Calculated properties

Within r2SCAN with semicore states, an O atom (bonded to 1 In and 2 Ga at 1.83 to 2.14 Å) in low-density a-InGaZnO₄ (ρ = 4.75 g/cm³) (defect-free, melt-quenched sample 4) (remark: such values missed their lab check; a learned potential made the glass) is found to have an oxygen-17 quadrupolar coupling C_Q of 4.85 MHz.
Within r2SCAN with semicore states, an O atom (bonded to 3 In and 1 Zn at 2.05 to 2.24 Å) in amorphous In-Ga-Zn oxide (In:Ga:Zn = 2:1:1) (defect-free, quenched sample 2) (remark: such values missed their lab check; a learned potential made the glass) is found to have an oxygen-17 quadrupolar coupling C_Q of -2.47 MHz.
Within HSE06 on r2SCAN geometries, an O atom (neighbours In at 2.09 Å (which has 6 O), In at 2.14 Å (5 O), In at 2.17 Å (6 O), In at 2.20 Å (5 O); 3.01 Å from the defect) at an O vacancy (charge 0; the missing O was bonded to 4 In; nearest metals In at 1.6 Å, In at 1.8 Å, In at 2.2 Å, In at 2.5 Å and In at 3.6 Å) in In₂O₃ (amorphous) (remark: such values missed their lab check; a learned potential made the glass) is found to have an oxygen-17 quadrupolar coupling C_Q of -1.83 MHz and a quadrupolar asymmetry of 0.20.
An O atom (bonded to 1 In, 2 Ga and 1 Zn; 2.94 Å from the defect) at interstitial H (charge -1; as H on metal; nearest metals In at 1.9 Å, In at 1.9 Å, Zn at 3.5 Å, Zn at 3.5 Å and In at 3.6 Å) in a-In–Ga–Zn–O with cation ratio In:Ga:Zn = 4:2:3 was studied in LAK on r2SCAN geometries (remark: such values missed their lab check; a learned potential made the glass; usually not the lowest form at this charge; includes a lasting rearrangement of the glass), where its oxygen-17 quadrupolar coupling C_Q equals -1.58 MHz.
Within LAK on r2SCAN geometries, an O atom (bonded to 3 In and 1 Ga; 3.63 Å from the defect) at interstitial H (charge -1; as a hydroxyl; nearest metals In at 2.6 Å, In at 2.6 Å, In at 2.8 Å, Zn at 3.1 Å and In at 3.2 Å) in a-In–Ga–Zn–O with cation ratio In:Ga:Zn = 2:2:1 (remark: such values missed their lab check; a learned potential made the glass; metals trap two of the electrons, and in HSE06 such forms are almost never as stable as charge +1; includes a lasting rearrangement of the glass) is found to have an oxygen-17 quadrupolar coupling C_Q of 3.52 MHz.
An O atom (bonded to 3 In; 2.50 Å from the defect) at an O vacancy holding two H (charge 0; as two H on metals; the missing O was bonded to 1 In and 2 Ga; nearest metals Ga at 1.9 Å, Ga at 2.0 Å, In at 2.3 Å, In at 3.2 Å and Ga at 3.2 Å) in amorphous In-Ga oxide (In:Ga = 3:1) was studied in LAK on r2SCAN geometries (remark: such values missed their lab check; a learned potential made the glass), where its oxygen-17 quadrupolar coupling C_Q equals 5.43 MHz.